Calculated properties

Within HSE06, ordered CdSe1.5S0.5 (space group No. 4) is found to have a calculated minimum direct band gap of 1.85 eV.